First-principles data

Formula	Space group	Functional	Result
Br3NW	Pmc21	r²SCAN+rVV10	energy above competing phases 30 meV/atom
Br2Ni2Se	P-3m1	r²SCAN+rVV10	energy above competing phases 17 meV/atom
LaIrPtSi2	I4mm	r²SCAN	energy above competing phases 146 meV/atom
Sr2FeAs2	Ibam	r²SCAN+rVV10	energy above competing phases 35 meV/atom
Ba3Nb2O8	R-3	r²SCAN	energy above competing phases 24 meV/atom
Sr2(HSO4)2(SO4)	C2/c	r²SCAN+rVV10	energy above competing phases 36 meV/atom
CuFe2LiSe4	Fmm2	r²SCAN	energy above competing phases 22 meV/atom
O8PaTh3	P4/mmm	r²SCAN	energy above competing phases 10 meV/atom; states at Fermi level 0.12 per eV per atom
H11Mg2Ta7	C2	r²SCAN	energy above competing phases 32 meV/atom; states at Fermi level 0.17 per eV per atom
K2O3Si	C2/m	r²SCAN+rVV10	energy above competing phases 34 meV/atom
LiMnTe2	Pnnm	r²SCAN	energy above competing phases 26 meV/atom; states at Fermi level 0.18 per eV per atom
InNaPt6Zn4	I4/mmm	r²SCAN	energy above competing phases 31 meV/atom; states at Fermi level 0.22 per eV per atom